First-principles data

bare α-quartz SiO2(0001) with a siloxane-bridged termination, one impact of a neutral 25 eV Kr atom, incident along the normal, aimed at a point 0.1 Å from the highest Si atom, on a line that passes 1.57 Å from O at the top and 1.51 Å from O 0.1 Å below the top, slab at 0 K, depths below the host's highest atom, negative above it by r2SCAN molecular dynamics (remark: one trajectory, not a mean) -> kinetic energy carried by the projectile 1.3 fs into the trajectory 25.03 eV, kinetic energy carried by the projectile 9.8 fs into the trajectory 24.84 eV, kinetic energy carried by the projectile 18.4 fs into the trajectory 23.36 eV, kinetic energy carried by the projectile 29.1 fs into the trajectory 14.90 eV, kinetic energy carried by the projectile 35 fs into the trajectory 6.65 eV, kinetic energy carried by the projectile 64.9 fs into the trajectory 0.35 eV
rearranged form of bare β-Si3N4(0001), one impact of a neutral 15 eV Ar atom, incident along the normal, on a line that passes 1.78 Å from N 0.8 Å below the top and 0.46 Å from Si 1.9 Å below the top, slab at 0 K, depths below the host's highest atom, negative above it by r2SCAN molecular dynamics (remark: one trajectory, not a mean) -> kinetic energy carried by the projectile 1.3 fs into the trajectory 15.03 eV, kinetic energy carried by the projectile 8.9 fs into the trajectory 14.89 eV, kinetic energy carried by the projectile 16.7 fs into the trajectory 14.01 eV, kinetic energy carried by the projectile 24.9 fs into the trajectory 10.92 eV, kinetic energy carried by the projectile 35.3 fs into the trajectory 3.26 eV, kinetic energy carried by the projectile 37.8 fs into the trajectory 2.04 eV